## cubic Ca6SiCO2 (space group Fm-3m, no. 225)
DFT (PBEsol) results
highest zone-centre vibration of the computed cell: 441.1 cm⁻¹

## cubic strontium tin lead oxide Sr6SnPbO2 (space group Fm-3m, no. 225)
DFT (PBE) results
highest zone-centre vibration of the computed cell: 304.2 cm⁻¹
energy of mixing from Sr3PbO and Sr3SnO in the Pm-3m structure: 0.359 meV/atom

## orthorhombic HgSbS2Cl (space group Pnma, no. 62)
PET-OMat-S+D3(BJ) (machine-learned potential) results
highest zone-centre vibration of the computed cell: 336.4 cm⁻¹

## trigonal magnesium silicon nitride (space group P3m1, no. 156)
DFT (PBE) results
highest zone-centre vibration of the computed cell: 1025 cm⁻¹

## orthorhombic Al2In2AsSb3 (space group Amm2, no. 38)
DFT-LDA results
highest zone-centre vibration of the computed cell: 322.0 cm⁻¹
energy of mixing from Al4AsSb3 and In4AsSb3 in the Amm2 structure: 8.316 meV/atom

## Cu3AgI4 (space group P-43m)
WC results
highest zone-centre vibration of the computed cell: 164.9 cm⁻¹
energy of mixing from CuI and AgI in the F-43m structure: 7.820 meV/atom

## tetragonal MoWFe2Ga4Ge4 (space group I-42m, no. 121)
MACE-MPA-0 (machine-learned potential) results
highest zone-centre vibration of the computed cell: 237.2 cm⁻¹

## Cd3F2Cl4 (space group I4/mmm)
r2SCAN meta-GGA results
highest zone-centre vibration of the computed cell: 507.2 cm⁻¹